Computed values

Ga$_8$Ho$_3$Ir$_3$ (space group Immm) | r2SCAN | interband contribution to ε$_2$ at 3 eV 18 | interband contribution to ε$_2$ at 5 eV 9.6